Calculated properties

We ran PET-OMAD-S (machine-learned potential) on defect chalcopyrite cadmium indium selenide (I-4, tetragonal) and found that its mean atomic volume is 28.2 Å³ per atom. When Hf2Zr3O10 (R-3m, rhombohedral) (at 2 GPa) is calculated with PBE, the calculated minimum direct energy gap is 3.688 eV.